Calculated properties

r²SCAN gives Cs3 H8 W1 (#121) a formation energy of -0.25 eV/atom.
r²SCAN predicts that Mn2 Si1 W1 (#225) has a formation energy of -0.13 eV/atom.
r2SCAN+U gives Cu1 Mg1 O4 Pd1 (#74) a formation energy of -1.35 eV/atom.
r2SCAN+U gives As2 Fe1 O8 Sc1 (#119) a formation energy of -2.00 eV/atom.
r²SCAN gives Au1 Pd3 Zn8 (#12) a formation energy of -0.33 eV/atom.
r2SCAN+rVV10 predicts that C13H14ClN3O2 (P21) has a formation energy of -0.11 eV/atom.
r²SCAN gives Mo1 Ta2 Ti4 (#2) a formation energy of 0.01 eV/atom.
r²SCAN predicts that Au2 Pd6 Pt1 (#12) has a formation energy of -0.04 eV/atom.
r2SCAN+U gives Ni1 O12 Ru3 Sr4 (#229) a formation energy of -2.12 eV/atom.
r2SCAN+rVV10 predicts that Ca1 Cs2 Eu1 Sb2 (#115) has a formation energy of -1.00 eV/atom.
r2SCAN+U gives sillenite Bi25FeO40 (#195) a formation energy of -1.36 eV/atom.
r²SCAN predicts that BaLaAg5Al5 (Pmmm) has a formation energy of -0.31 eV/atom.
r²SCAN gives Os3 Pu2 Si1 (#166) a formation energy of -0.35 eV/atom.
r2SCAN+rVV10 predicts that At2 Co1 (#122) has a formation energy of -0.03 eV/atom.
r²SCAN gives As1 O5 Pb1 Sc1 (#15) a formation energy of -2.20 eV/atom.
r²SCAN predicts that Zr3Ni3PdAs4 (Pm) has a formation energy of -0.86 eV/atom.
r2SCAN+rVV10 gives Ag1 In3 Se8 Sn2 (#160) a formation energy of -0.50 eV/atom.
r2SCAN+U predicts that Br6 Fr2 U1 (#225) has a formation energy of -1.89 eV/atom.
r²SCAN predicts that C1 Fe2 Ge1 Sc1 (#63) has a formation energy of -0.31 eV/atom.
r2SCAN+rVV10 predicts that K3Tb2ErS6 (C2/m) has a formation energy of -2.20 eV/atom.
r²SCAN gives Au1 Ca1 In2 (#63) a formation energy of -0.64 eV/atom.
r2SCAN+rVV10 predicts that I2 Pd1 Te1 (#2) has a formation energy of -0.27 eV/atom.
r²SCAN predicts that Y7Au3 (P63mc) has a formation energy of -0.60 eV/atom.
r²SCAN predicts that Cu1 Ru2 Zn1 (#99) has a formation energy of 0.00 eV/atom.